Relaxed structures from a DFT study of these cases:
- an As vacancy with added 2 F near the interface of Al2O3 on As-terminated GaAs(001)
- an As vacancy near the interface of Al2O3 on As-terminated GaAs(001)

They can include metastable forms and reference structures, such as a clean host or a free molecule. Learned potentials proposed many of the starting structures, and made any amorphous part.

A periodic cell (Al56As55F2Ga48H4O78, net moment 1 μB), relaxed in r2SCAN:
243
Lattice="11.3358 0 0 0 11.3358 0 -0.0883 -0.3394 31.3893" pbc="T T T"
As 9.636 3.469 0.061
As 3.652 3.531 0.273
As 1.15 6.541 0.28
As 7.553 7.31 0.304
As 0.887 0.405 0.387
H 0.085 5.487 0.53
As 10.347 10.022 0.566
As 4.874 10.151 0.747
As 6.585 0.589 0.923
Ga 8.602 5.294 1.397
Ga 11.189 2.531 1.626
Ga 5.408 2.688 1.746
Ga 2.734 5.283 1.697
Ga 0.069 8.081 1.817
Ga 5.927 8.185 1.883
Ga 2.782 11.029 1.887
Ga 8.604 10.95 2.084
As 7.104 3.982 2.998
As 4.269 6.748 3.054
As 9.871 6.692 3.118
As 1.348 3.864 3.159
As 4.157 1.178 3.279
As 9.969 1.173 3.297
As 1.475 9.496 3.253
As 7.176 9.548 3.455
Ga 5.689 5.336 4.492
Ga 8.447 2.592 4.572
Ga 11.306 5.316 4.557
Ga 2.906 8.088 4.617
Ga 0.043 10.987 4.629
Ga 2.754 2.559 4.677
Ga 8.593 8.06 4.713
Ga 5.641 11.056 4.658
As 7.09 1.138 6.021
As 9.892 3.947 6.024
As 4.275 3.958 5.994
As 1.43 6.706 6
As 7.075 6.693 6.032
As 4.254 9.579 6.032
As 1.419 1.07 6.07
As 9.982 9.565 6.051
Ga -0.019 2.505 7.425
Ga 5.671 2.538 7.437
Ga 2.857 5.335 7.433
Ga 0.065 8.157 7.446
Ga 5.698 8.17 7.418
Ga 8.527 11.017 7.411
Ga 8.498 5.329 7.473
Ga 2.852 10.997 7.473
As 1.432 3.905 8.83
As 4.278 6.765 8.832
As 9.94 6.768 8.847
As 7.113 9.594 8.824
As 4.281 1.099 8.861
As 9.932 1.09 8.851
As 7.092 3.915 8.886
As 1.448 9.573 8.885
Ga 0.025 5.337 10.235
Ga 2.847 2.507 10.274
Ga 8.538 2.509 10.28
Ga 5.676 5.36 10.264
Ga 2.893 8.165 10.273
Ga 8.526 8.194 10.261
Ga 0.014 11.007 10.272
Ga 5.715 11.011 10.259
As 1.473 6.72 11.647
As 1.438 1.082 11.68
As 7.154 1.069 11.684
As 4.261 3.963 11.679
As 9.937 3.969 11.676
As 7.099 6.774 11.68
As 4.301 9.592 11.676
As 9.92 9.603 11.692
Ga 5.735 2.541 13.011
Ga 0.048 8.145 13
Ga 0.018 2.538 13.057
Ga 8.523 5.396 13.114
Ga 5.706 8.184 13.109
Ga 2.881 10.999 13.089
Ga 2.831 5.334 13.158
Ga 8.546 11.022 13.182
As 4.342 1.139 14.396
As 1.435 9.527 14.43
As 10.005 1.157 14.517
As 1.454 3.844 14.547
As 7.155 3.896 14.518
As 10.049 6.751 14.491
As 4.249 6.834 14.582
As 7.075 9.564 14.595
Ga 5.31 4.95 15.669
Ga 8.961 8.515 15.785
Ga 2.956 2.433 15.947
Ga 0.216 11.084 15.86
Ga 5.687 11.135 15.924
Ga 8.536 2.464 16.044
Ga 0.039 5.227 15.982
Ga 2.685 8.144 16.038
As 3.732 10.193 17.171
As 9.684 10.323 17.155
F 8.621 7.186 17.287
As 1.947 0.644 17.355
As 7.064 1.069 17.507
As 10.023 3.761 17.468
As 4.202 3.914 17.461
As 1.424 6.573 17.496
H 5.956 2.176 17.651
H 0.335 7.622 17.69
Al 8.916 5.73 18.151
F 7.139 5.83 18.62
Al 9.989 9.839 19.446
Al 4.186 10.322 19.562
O 9.521 6.107 19.745
O 10.883 8.315 19.98
O 5.274 0.387 20.082
O 8.329 10.14 20.102
O 2.486 10.448 20.176
Al 7.19 0.162 20.304
O 2.634 2.02 20.33
Al 6.981 6.202 20.338
O 2.312 7.585 20.265
O 4.98 8.966 20.26
Al 1.208 9.106 20.404
O -0.012 10.67 20.431
Al 1.388 0.617 20.452
O 5.194 6.177 20.514
O 8.129 1.709 20.571
Al 4.348 1.808 20.642
O 0.158 1.999 20.585
O 5.364 3.257 20.552
O 0.252 4.694 20.608
Al 1.513 5.982 20.628
O 2.753 4.693 20.72
Al 4.086 7.59 20.692
Al 1.427 3.327 20.929
O 7.764 4.693 20.884
O 7.789 7.635 20.901
Al 7.083 3.111 21.038
Al 9.786 4.803 20.99
Al 9.637 7.471 21.022
Al 4.449 4.702 21.212
Al 9.894 1.689 21.287
Al 7.79 9.223 21.81
O 9.594 3.283 22.08
O 9.562 8.973 22.145
O 7.168 10.935 22.124
O 9.821 6.107 22.223
O 1.037 9.086 22.174
O 1.636 0.633 22.323
O 4.326 1.597 22.415
O 1.329 6.381 22.427
O 3.79 7.655 22.445
Al 10.907 10.182 22.387
O 10.056 0.441 22.5
O 6.903 2.769 22.773
O 1.414 3.465 22.866
O 4.732 4.708 22.883
Al 3.248 0.324 23.044
Al 2.089 7.915 22.959
O 3.955 10.168 23.132
O 6.658 8.547 23.174
Al 4.907 8.789 23.242
Al 8.515 3.036 23.488
Al 1.29 1.846 23.608
Al 5.412 2.297 23.618
Al 1.285 5.105 23.646
Al 7.526 0.17 23.774
Al 9.524 5.936 23.927
O 11.196 10.378 24.187
O 8.6 1.527 24.313
O 8.477 4.513 24.389
O 5.993 0.773 24.455
O 2.679 1.126 24.526
O 8.716 7.383 24.46
Al 10.026 0.413 24.605
Al 4.557 5.042 24.591
O 11.088 5.373 24.647
O 2.692 5.593 24.609
O 8.66 10.396 24.601
O 11.253 1.838 24.654
O 2.025 8.446 24.65
Al 6.7 7.659 24.825
O 4.891 3.275 24.938
O 4.916 8.226 24.933
O 6.267 5.926 25.055
Al 9.087 8.861 25.36
Al 0.756 9.496 25.363
Al 3.462 8.955 25.772
Al 7.484 4.903 25.861
Al 5.593 0.253 26.106
O 4.201 10.539 26.064
Al 2.815 0.514 26.212
O 7.541 8.504 26.277
O 10.708 8.734 26.277
Al -0.035 1.988 26.441
Al 2.691 6.007 26.378
O 1.841 10.341 26.388
O 10.282 0.517 26.543
O 4.113 5.008 26.482
Al 10.813 5.107 26.459
O 8.998 5.622 26.629
Al 4.705 3.357 26.722
O 1.696 1.866 26.846
O 4.46 1.483 26.859
O 6.999 -0.007 27.003
O 10.602 3.475 27.001
O 6.535 3.812 26.955
O 1.098 5.609 26.992
O 3.142 7.657 26.957
Al 7.694 8.403 28.003
Al 11.111 8.685 28.095
Al 10.32 0.31 28.312
O 3.746 3.138 28.43
Al 8.835 5.654 28.414
O 7.416 6.731 28.498
Al 1.729 2.359 28.588
O 9.399 8.601 28.615
Al 6.946 0.124 28.715
O 11.197 1.772 28.744
Al 6.799 3.565 28.732
O 1.029 7.622 28.688
O 0.186 10.334 28.682
Al 4.439 1.387 28.766
O 10.534 5.506 28.758
Al 2.95 7.701 28.75
O 8.463 4.018 28.888
Al 1.029 5.74 28.918
O 5.138 -0.244 29.034
O 6.231 1.924 29.011
O 2.657 0.878 29.083
Al 10.544 3.546 29.092
O 2.899 5.894 29.073
O 8.805 0 29.169
O 1.069 3.893 29.169
O 4.837 7.779 29.29
O 7.103 9.515 29.267
O 5.651 4.856 29.391
O 2.94 9.417 29.383
Al 3.894 4.489 29.625
Al 1.747 10.731 29.562
Al 6.101 6.561 29.741
Al 4.753 9.531 29.748
Al 8.803 9.696 29.984
H 6.883 0.414 30.857

A periodic cell (Al56As55F2Ga48H4O78, net moment 1 μB), relaxed in r2SCAN:
243
Lattice="11.3358 0 0 0 11.3358 0 -0.0883 -0.3394 31.3893" pbc="T T T"
As 9.628 3.466 0.043
As 3.639 3.53 0.262
As 1.126 6.538 0.27
As 7.54 7.307 0.316
As 0.884 0.413 0.376
H 0.057 5.483 0.504
As 10.338 10.032 0.568
As 4.854 10.158 0.743
As 6.564 0.592 0.922
Ga 8.577 5.282 1.394
Ga 11.164 2.524 1.621
Ga 2.706 5.276 1.688
Ga 5.379 2.682 1.751
Ga 0.04 8.077 1.813
Ga 5.896 8.184 1.878
Ga 2.754 11.03 1.888
Ga 8.577 10.948 2.082
As 7.067 3.982 2.998
As 4.228 6.751 3.043
As 1.311 3.863 3.149
As 9.836 6.689 3.115
As 4.119 1.179 3.283
As 9.931 1.177 3.293
As 1.437 9.497 3.251
As 7.138 9.55 3.45
Ga 5.639 5.339 4.486
Ga 8.402 2.587 4.572
Ga 11.264 5.309 4.554
Ga 2.861 8.084 4.614
Ga -0.006 10.986 4.627
Ga 2.703 2.558 4.678
Ga 8.542 8.055 4.711
Ga 5.597 11.051 4.66
As 7.037 1.139 6.02
As 9.838 3.947 6.022
As 4.212 3.971 5.989
As 1.38 6.703 5.995
As 7.01 6.698 6.03
As 4.2 9.579 6.031
As 9.924 9.567 6.046
As 1.358 1.075 6.071
Ga 5.603 2.544 7.422
Ga 11.249 2.502 7.435
Ga 2.792 5.338 7.447
Ga 0.001 8.148 7.432
Ga 5.627 8.168 7.431
Ga 8.464 11.012 7.416
Ga 8.43 5.325 7.465
Ga 2.789 10.997 7.467
As 4.211 1.111 8.844
As 1.352 3.912 8.841
As 9.868 6.766 8.831
As 7.044 9.592 8.831
As 9.853 1.09 8.863
As 7.01 3.923 8.874
As 4.193 6.779 8.858
As 1.372 9.57 8.867
Ga 11.259 5.336 10.245
Ga 5.639 11.029 10.245
Ga 2.776 2.51 10.269
Ga 8.43 2.509 10.277
Ga 5.604 5.366 10.273
Ga 2.782 8.181 10.298
Ga 8.459 8.178 10.256
Ga 11.275 10.985 10.262
As 1.36 1.064 11.656
As 7.046 1.085 11.697
As 4.179 3.966 11.676
As 9.81 3.971 11.677
As 1.341 6.731 11.671
As 7.046 6.768 11.687
As 4.203 9.643 11.662
As 9.836 9.593 11.698
Ga 11.22 2.485 12.987
Ga 5.64 2.574 13.05
Ga 5.622 8.22 13.035
Ga 2.749 5.344 13.139
Ga 11.248 8.134 13.063
Ga 2.802 11.04 13.124
Ga 8.383 5.337 13.185
Ga 8.467 11.036 13.158
As 1.303 3.808 14.427
As 1.349 9.531 14.449
As 9.924 1.128 14.52
As 4.218 1.224 14.467
As 4.236 6.836 14.465
As 6.949 9.62 14.548
As 6.971 3.906 14.604
As 9.873 6.742 14.601
Ga 8.71 8.531 15.809
Ga 5.611 -0.145 15.928
Ga 11.197 5.099 15.911
Ga 2.81 8.216 15.904
Ga 0.119 11.042 15.899
Ga 2.763 2.541 15.981
Ga 8.441 2.468 16.001
Ga 5.481 5.371 16
As 1.876 6.118 17.004
As 3.691 10.217 17.19
As 9.556 10.273 17.167
As 1.865 0.63 17.409
As 9.978 3.675 17.436
As 3.645 4.396 17.412
As 7.004 1.094 17.531
H 5.907 2.181 17.689
F 6.534 8.384 18.155
H 1.389 6.376 18.413
F 7.191 6.073 18.653
Al 8.663 5.149 18.768
Al 10.036 9.854 19.437
Al 6.444 7.49 19.59
Al 4.261 10.305 19.556
O 9.766 6.083 19.737
O 10.899 8.342 19.952
O 5.333 0.355 20.124
O 8.424 10.177 20.14
O 2.238 7.52 20.242
O 5.062 8.856 20.202
O 2.572 10.358 20.207
Al 7.261 0.14 20.342
O 2.743 2.001 20.315
O 8.261 4.279 20.302
O 5.116 6.342 20.287
Al 1.478 0.588 20.436
Al 1.196 9.091 20.409
O 0.059 10.668 20.425
O 5.496 3.301 20.497
O 8.247 1.606 20.632
Al 4.458 1.849 20.633
O 0.264 1.982 20.633
O 0.386 4.642 20.671
Al 3.959 7.606 20.706
O 7.778 7.759 20.74
O 2.87 4.701 20.81
Al 1.583 5.93 20.813
Al 7.236 3.062 20.926
Al 9.605 7.418 20.93
Al 1.566 3.286 20.974
Al 9.94 4.745 21.019
Al 4.634 4.824 21.123
Al 9.997 1.66 21.331
Al 7.88 9.22 21.835
O 9.742 3.249 22.165
O 9.768 6.068 22.215
O 9.614 8.901 22.155
O 1.07 9.063 22.187
O 7.212 10.903 22.157
O 1.76 0.628 22.314
O 4.423 1.671 22.404
O 3.762 7.733 22.445
Al 10.936 10.12 22.419
O 10.141 0.396 22.535
O 1.342 6.385 22.533
O 7.004 2.867 22.699
O 4.882 4.919 22.812
O 1.515 3.451 22.919
Al 3.379 0.357 23.034
Al 2.09 7.931 23.043
O 4.172 10.239 23.045
O 6.728 8.501 23.154
Al 4.984 8.785 23.229
Al 8.598 3.032 23.493
Al 1.365 1.813 23.614
Al 5.541 2.336 23.583
Al 1.343 5.072 23.724
Al 7.577 0.148 23.794
Al 9.566 5.922 23.932
O 11.236 10.331 24.214
O 8.644 1.511 24.297
O 6.056 0.812 24.446
O 8.533 4.495 24.413
O 2.764 1.114 24.523
Al 4.654 5.103 24.543
O 8.781 7.379 24.479
Al 10.083 0.4 24.592
O 2.768 5.626 24.621
O 8.71 10.378 24.607
O -0.017 1.806 24.652
O 11.13 5.365 24.675
O 2.107 8.534 24.7
Al 6.802 7.644 24.808
O 4.965 3.329 24.868
O 4.99 8.208 24.912
O 6.341 5.933 25.073
Al 9.158 8.856 25.382
Al 0.812 9.546 25.442
Al 3.58 8.912 25.781
Al 7.538 4.891 25.872
O 4.219 10.533 26.04
Al 5.614 0.257 26.081
Al 2.843 0.543 26.22
O 7.596 8.506 26.279
O 10.764 8.729 26.313
Al 0.003 1.987 26.442
Al 2.761 5.988 26.405
O 10.313 0.516 26.535
O 4.191 5.013 26.473
Al 10.848 5.118 26.5
O 1.812 10.453 26.48
O 9.028 5.635 26.638
Al 4.762 3.362 26.674
O 4.495 1.496 26.826
O 1.744 1.931 26.823
O 6.58 3.788 26.942
O 7.014 -0.016 26.979
O 10.621 3.471 26.998
O 1.159 5.594 26.994
O 3.203 7.651 26.968
Al 7.72 8.401 28.006
Al 11.134 8.674 28.129
Al 10.347 0.308 28.303
O 3.777 3.138 28.415
Al 8.859 5.666 28.418
O 7.434 6.733 28.503
Al 1.777 2.38 28.573
O 9.42 8.588 28.633
Al 6.968 0.12 28.693
Al 4.469 1.394 28.75
O 11.239 1.766 28.72
Al 6.829 3.562 28.726
O 10.572 5.513 28.712
O 1.069 7.616 28.69
O 0.187 10.324 28.711
Al 2.982 7.703 28.762
O 8.49 4.028 28.88
Al 1.067 5.737 28.927
O 5.157 -0.244 29.008
O 6.26 1.92 28.996
O 8.823 0.006 29.149
O 2.685 0.883 29.055
Al 10.57 3.535 29.075
O 2.937 5.89 29.071
O 1.091 3.894 29.171
O 4.858 7.787 29.294
O 7.126 9.524 29.258
O 5.681 4.851 29.384
O 2.958 9.425 29.376
Al 1.766 10.743 29.543
Al 3.928 4.48 29.621
Al 6.117 6.561 29.744
Al 4.768 9.542 29.747
Al 8.822 9.71 29.978
H 6.854 0.425 30.856

A periodic cell (Al56As55F2Ga48H4O78, charge -1), relaxed in r2SCAN:
243
Lattice="11.3358 0 0 0 11.3358 0 -0.0883 -0.3394 31.3893" pbc="T T T"
As 9.636 3.469 0.052
As 3.66 3.546 0.248
As 1.17 6.559 0.273
As 7.546 7.301 0.293
As 0.895 0.399 0.369
H 0.102 5.499 0.49
As 10.335 10.019 0.543
As 4.87 10.141 0.74
As 6.581 0.582 0.922
Ga 8.6 5.282 1.391
Ga 11.193 2.509 1.604
Ga 5.404 2.683 1.738
Ga 2.735 5.275 1.693
Ga 0.065 8.078 1.811
Ga 5.928 8.175 1.876
Ga 2.78 11.02 1.878
Ga 8.607 10.937 2.079
As 7.108 3.965 3
As 1.351 3.841 3.147
As 4.278 6.731 3.053
As 9.877 6.675 3.115
As 4.159 1.165 3.276
As 9.977 1.157 3.291
As 1.479 9.483 3.251
As 7.182 9.529 3.452
Ga 5.696 5.319 4.499
Ga 8.456 2.568 4.574
Ga 11.314 5.289 4.553
Ga 2.914 8.069 4.616
Ga 0.048 10.969 4.632
Ga 2.756 2.542 4.68
Ga 8.599 8.037 4.715
Ga 5.648 11.036 4.659
As 7.105 1.108 6.025
As 4.283 3.935 5.998
As 9.908 3.915 6.029
As 1.45 6.669 5.996
As 7.09 6.664 6.043
As 4.271 9.549 6.037
As 1.431 1.043 6.078
As 9.996 9.535 6.055
Ga -0.009 2.468 7.444
Ga 5.683 2.511 7.437
Ga 0.085 8.114 7.442
Ga 5.719 8.143 7.438
Ga 8.541 10.981 7.425
Ga 2.873 5.307 7.453
Ga 8.514 5.288 7.487
Ga 2.867 10.963 7.482
As 1.447 3.866 8.847
As 9.965 6.728 8.847
As 9.948 1.042 8.873
As 4.308 1.064 8.86
As 7.113 3.862 8.898
As 4.309 6.727 8.855
As 1.471 9.519 8.885
As 7.139 9.559 8.851
Ga 8.534 2.436 10.317
Ga 2.87 2.458 10.281
Ga 0.026 5.288 10.254
Ga 5.725 5.323 10.29
Ga 2.926 8.134 10.298
Ga 8.571 8.148 10.284
Ga 0.027 10.928 10.282
Ga 5.746 10.998 10.283
As 1.487 6.68 11.644
As 1.468 0.996 11.664
As 4.31 3.896 11.679
As 9.921 3.916 11.688
As 7.162 6.73 11.704
As 9.949 9.547 11.743
As 4.341 9.58 11.69
As 7.195 0.982 11.77
Ga -0.022 2.404 12.991
Ga 0.072 8.073 13.049
Ga 5.767 2.485 13.061
Ga 2.854 5.274 13.108
Ga 5.839 8.242 13.104
Ga 2.924 10.971 13.135
Ga 8.569 5.36 13.199
Ga 8.559 10.873 13.335
As 1.466 3.694 14.395
As 4.324 6.846 14.424
As 4.396 1.092 14.484
As 1.477 9.478 14.464
As 10.032 1.085 14.564
As 7.149 3.857 14.599
As 10.085 6.733 14.566
As 7.203 9.349 14.797
Ga 5.293 5.022 15.637
Ga -0.006 4.996 15.807
Ga 2.895 2.396 15.94
Ga 0.213 10.97 15.926
Ga 2.92 8.183 15.969
Ga 5.775 11.014 15.959
Ga 8.601 2.436 16.113
Ga 8.889 7.923 16.441
As 2.005 6.037 16.958
As 9.652 10.153 17.106
As 3.803 10.159 17.284
As 1.971 0.591 17.394
As 3.788 4.31 17.369
As 7.077 1.049 17.538
As 10.064 3.793 17.491
H 5.976 2.131 17.643
Al 8.955 5.899 18.056
H 1.576 6.246 18.393
F 7.184 5.829 18.524
F 6.005 8.099 18.455
Al 9.993 9.933 19.416
O 9.666 6.187 19.633
Al 6.559 7.041 19.639
Al 4.205 10.351 19.711
O 10.873 8.406 19.935
O 5.269 0.447 20.105
O 8.35 10.24 20.09
O 2.189 7.586 20.224
O 2.475 10.47 20.221
Al 7.212 0.24 20.294
O 2.637 2.072 20.334
O 5.054 6.338 20.349
Al 1.146 9.159 20.415
O -0.018 10.734 20.448
Al 1.386 0.66 20.479
O 5.361 3.336 20.517
O 8.162 1.733 20.595
O 0.168 2.038 20.603
O 0.257 4.726 20.62
Al 4.351 1.888 20.654
O 7.988 4.571 20.664
Al 3.912 7.64 20.738
O 7.76 7.764 20.687
O 4.881 9.076 20.71
O 2.754 4.77 20.773
Al 1.466 6.008 20.798
Al 1.428 3.367 20.944
Al 9.724 4.84 20.897
Al 9.583 7.49 20.896
Al 7.117 3.182 20.963
Al 4.504 4.825 21.156
Al 9.902 1.746 21.325
Al 7.794 9.277 21.734
O 9.774 6.163 22.143
O 9.533 8.983 22.1
O 7.143 10.973 22.108
O 9.691 3.305 22.166
O 0.999 9.123 22.189
O 1.641 0.683 22.339
O 4.322 1.642 22.417
Al 10.854 10.194 22.394
O 10.043 0.466 22.523
O 1.253 6.449 22.523
O 3.66 7.661 22.483
O 6.891 2.826 22.725
O 4.758 4.892 22.832
O 1.426 3.509 22.889
Al 4.918 8.846 23.013
Al 3.246 0.372 23.064
Al 2.015 7.988 23.051
O 6.677 8.55 23.057
O 3.921 10.203 23.21
Al 8.505 3.081 23.454
Al 1.278 1.891 23.618
Al 5.441 2.312 23.599
Al 1.265 5.125 23.687
Al 7.506 0.197 23.755
Al 9.501 5.964 23.837
O 11.144 10.387 24.196
O 8.556 1.569 24.3
O 5.962 0.781 24.445
O 8.462 4.555 24.374
O 8.716 7.411 24.425
O 2.674 1.188 24.535
Al 4.574 5.113 24.548
Al 9.994 0.46 24.578
O 11.049 5.399 24.627
O 2.678 5.642 24.621
O 8.629 10.428 24.589
O 11.236 1.864 24.659
Al 6.725 7.688 24.712
O 2.013 8.577 24.721
O 4.968 8.262 24.783
O 4.893 3.333 24.877
O 6.265 5.973 25.044
Al 9.086 8.893 25.33
Al 0.733 9.622 25.43
Al 3.581 8.898 25.662
Al 7.481 4.951 25.839
Al 5.516 0.228 26.076
O 4.088 10.534 26.088
Al 2.745 0.595 26.226
O 7.532 8.522 26.232
O 10.687 8.775 26.287
Al -0.066 2.03 26.443
Al 10.777 5.14 26.419
Al 2.684 6.01 26.391
O 10.215 0.581 26.542
O 4.116 5.028 26.464
O 1.614 10.611 26.492
O 8.985 5.666 26.634
Al 4.706 3.38 26.667
O 4.433 1.505 26.825
O 1.679 2.021 26.82
O 6.532 3.838 26.923
O 3.178 7.678 26.914
O 6.915 -0.045 26.982
O 10.565 3.522 27.012
O 1.064 5.639 26.974
Al 7.663 8.431 27.957
Al 11.074 8.71 28.092
Al 10.286 0.344 28.299
O 3.743 3.166 28.409
Al 8.819 5.697 28.414
O 7.388 6.764 28.479
Al 1.709 2.414 28.567
O 9.362 8.609 28.606
Al 6.911 0.145 28.688
Al 4.42 1.423 28.738
O 11.182 1.801 28.728
Al 6.785 3.595 28.697
O 1.022 7.658 28.655
Al 2.944 7.738 28.707
O 0.113 10.35 28.722
O 10.511 5.551 28.796
O 8.443 4.058 28.888
Al 1.006 5.775 28.895
O 2.627 0.916 29.032
O 6.222 1.95 28.971
O 2.883 5.92 29.016
O 5.11 -0.203 29.052
O 8.763 0.021 29.147
Al 10.521 3.587 29.072
O 1.049 3.934 29.169
O 7.068 9.528 29.244
O 4.814 7.802 29.282
O 2.925 9.451 29.347
O 5.638 4.885 29.367
Al 1.721 10.762 29.498
Al 3.884 4.52 29.59
Al 6.087 6.588 29.723
Al 4.735 9.557 29.734
Al 8.772 9.713 29.957
H 6.876 0.413 30.857

A periodic cell (Al56As55F2Ga48H4O78, charge -1), relaxed in r2SCAN:
243
Lattice="11.3358 0 0 0 11.3358 0 -0.0883 -0.3394 31.3893" pbc="T T T"
As 9.627 3.463 0.037
As 3.649 3.536 0.245
As 1.135 6.539 0.266
As 7.536 7.297 0.31
As 0.884 0.405 0.373
H 0.065 5.481 0.48
As 10.332 10.022 0.554
As 4.853 10.147 0.739
As 6.563 0.584 0.924
Ga 8.573 5.269 1.397
Ga 11.16 2.51 1.619
Ga 2.705 5.263 1.69
Ga 5.376 2.675 1.753
Ga 0.037 8.063 1.815
Ga 5.894 8.168 1.877
Ga 2.753 11.014 1.889
Ga 8.576 10.931 2.083
As 7.069 3.964 3.005
As 4.232 6.731 3.049
As 1.313 3.841 3.148
As 9.838 6.668 3.116
As 4.12 1.162 3.283
As 9.933 1.157 3.295
As 1.438 9.478 3.253
As 7.139 9.528 3.451
Ga 5.643 5.318 4.503
Ga 8.403 2.561 4.586
Ga 11.265 5.282 4.563
Ga 2.862 8.061 4.625
Ga -0.007 10.961 4.64
Ga 2.704 2.534 4.688
Ga 8.543 8.03 4.719
Ga 5.598 11.029 4.67
As 7.041 1.109 6.032
As 4.218 3.941 5.998
As 9.847 3.914 6.034
As 1.385 6.671 6.001
As 7.022 6.669 6.045
As 4.207 9.549 6.042
As 1.365 1.043 6.08
As 9.927 9.533 6.057
Ga 5.609 2.514 7.445
Ga 8.464 10.974 7.438
Ga 11.254 2.459 7.458
Ga 2.798 5.304 7.464
Ga 8.441 5.29 7.489
Ga 0.004 8.107 7.451
Ga 5.639 8.14 7.454
Ga 2.79 10.958 7.491
As 9.864 1.036 8.881
As 4.219 1.072 8.858
As 1.362 3.87 8.855
As 7.027 3.882 8.896
As 4.21 6.737 8.867
As 9.881 6.724 8.857
As 1.377 9.521 8.885
As 7.054 9.557 8.863
Ga 2.777 2.459 10.293
Ga 8.444 2.452 10.307
Ga 5.63 5.338 10.299
Ga 11.271 5.283 10.278
Ga 2.804 8.132 10.318
Ga 8.477 8.137 10.302
Ga 11.261 10.907 10.303
Ga 5.641 10.999 10.286
As 1.355 1.002 11.667
As 7.087 1.016 11.738
As 4.205 3.915 11.681
As 9.819 3.916 11.703
As 1.362 6.685 11.685
As 7.039 6.75 11.723
As 4.211 9.591 11.683
As 9.844 9.531 11.766
Ga 11.217 2.409 13.016
Ga 5.659 2.498 13.055
Ga 2.754 5.282 13.136
Ga 11.229 8.008 13.135
Ga 5.741 8.322 13.118
Ga 2.806 10.986 13.14
Ga 8.445 5.364 13.208
Ga 8.386 10.87 13.291
As 1.377 3.679 14.428
As 4.241 6.852 14.431
As 4.272 1.126 14.481
As 9.905 1.052 14.543
As 1.346 9.483 14.471
As 7.042 3.84 14.612
As 9.86 6.717 14.696
As 7.144 9.372 14.783
Ga 5.186 5.022 15.653
Ga 11.192 5 15.779
Ga 5.682 11.004 15.853
Ga 2.83 2.432 15.984
Ga 2.788 8.174 15.96
Ga 0.088 11.012 15.953
Ga 8.475 2.372 16.093
Ga 10.796 7.991 16.877
As 1.827 6.062 16.989
As 9.521 10.069 17.113
As 3.711 10.182 17.201
As 1.882 0.596 17.416
As 3.716 4.312 17.392
As 6.978 0.981 17.541
As 9.999 3.677 17.45
H 5.911 2.062 17.716
F 6.286 8.353 18.128
H 1.444 6.185 18.453
F 7.183 6.107 18.578
Al 8.665 5.191 18.725
Al 10.042 9.959 19.395
Al 6.421 7.499 19.566
Al 4.253 10.335 19.563
O 9.753 6.139 19.707
O 10.887 8.412 19.951
O 5.301 0.404 20.11
O 8.429 10.235 20.134
Al 7.251 0.2 20.246
O 2.229 7.573 20.227
O 2.565 10.404 20.22
O 2.724 2.057 20.309
O 8.235 4.344 20.279
O 5.095 6.38 20.269
O 5.057 8.92 20.286
Al 1.471 0.635 20.422
Al 1.188 9.141 20.402
O 5.48 3.344 20.488
O 0.053 10.723 20.451
O 8.236 1.662 20.608
Al 4.439 1.893 20.615
O 0.251 2.028 20.626
O 0.365 4.689 20.663
Al 3.946 7.652 20.701
O 7.764 7.81 20.689
O 2.851 4.748 20.779
Al 1.563 5.981 20.775
Al 7.224 3.113 20.906
Al 9.59 7.482 20.897
Al 1.545 3.333 20.959
Al 9.917 4.798 20.989
Al 4.612 4.862 21.104
Al 9.979 1.706 21.31
Al 7.863 9.287 21.779
O 9.72 3.3 22.142
O 9.588 8.947 22.143
O 7.186 10.959 22.12
O 9.748 6.121 22.185
O 1.053 9.103 22.182
O 1.748 0.674 22.306
O 4.409 1.707 22.39
O 3.746 7.761 22.442
Al 10.915 10.167 22.388
O 10.117 0.448 22.527
O 1.333 6.428 22.509
O 6.988 2.915 22.683
O 4.858 4.965 22.794
O 1.506 3.495 22.905
Al 3.363 0.396 23.021
Al 2.076 7.974 23.031
O 6.727 8.541 23.119
O 4.138 10.27 23.082
Al 4.984 8.825 23.184
Al 8.582 3.076 23.472
Al 1.356 1.858 23.599
Al 5.531 2.365 23.566
Al 1.335 5.117 23.696
Al 7.562 0.189 23.754
Al 9.558 5.965 23.9
O 11.211 10.37 24.193
O 8.622 1.558 24.282
O 6.042 0.843 24.431
O 8.528 4.539 24.398
O 2.756 1.163 24.512
Al 4.645 5.139 24.524
O 8.774 7.416 24.463
Al 10.064 0.445 24.562
O -0.03 1.848 24.635
O 11.119 5.405 24.649
O 2.753 5.664 24.608
O 8.689 10.425 24.59
O 2.097 8.578 24.693
Al 6.803 7.681 24.771
O 4.961 3.366 24.85
O 4.998 8.241 24.877
O 6.335 5.97 25.055
Al 9.15 8.902 25.353
Al 0.799 9.599 25.421
Al 3.593 8.927 25.742
Al 7.533 4.932 25.856
O 4.19 10.557 26.043
Al 5.595 0.278 26.061
Al 2.823 0.585 26.207
O 7.591 8.54 26.257
O 10.754 8.77 26.292
Al -0.008 2.024 26.422
Al 2.746 6.016 26.39
O 10.293 0.562 26.52
O 4.179 5.042 26.456
Al 10.837 5.146 26.467
O 1.756 10.534 26.469
O 9.027 5.668 26.632
Al 4.756 3.393 26.655
O 4.486 1.525 26.81
O 1.733 1.985 26.807
O 6.575 3.824 26.926
O 3.199 7.681 26.945
O 6.988 0.001 26.97
O 10.613 3.507 26.986
O 1.141 5.628 26.98
Al 7.714 8.43 27.982
Al 11.127 8.707 28.105
Al 10.338 0.342 28.284
O 3.775 3.168 28.4
Al 8.856 5.696 28.413
O 7.427 6.763 28.486
Al 1.761 2.409 28.559
O 9.414 8.613 28.612
Al 6.956 0.146 28.683
Al 4.46 1.424 28.736
O 11.231 1.798 28.711
Al 6.822 3.591 28.708
O 10.561 5.54 28.732
O 1.061 7.647 28.673
Al 2.977 7.732 28.739
O 0.172 10.354 28.701
O 8.482 4.057 28.873
Al 1.056 5.767 28.917
O 5.148 -0.213 29.014
O 2.672 0.912 29.034
O 6.255 1.948 28.978
O 2.929 5.918 29.049
O 8.816 0.034 29.131
Al 10.562 3.568 29.074
O 1.085 3.924 29.162
O 7.122 9.548 29.243
O 4.851 7.814 29.278
O 5.673 4.88 29.365
O 2.95 9.452 29.357
Al 1.756 10.77 29.526
Al 3.921 4.506 29.607
Al 6.113 6.588 29.73
Al 4.757 9.567 29.74
Al 8.821 9.738 29.958
H 6.858 0.417 30.858
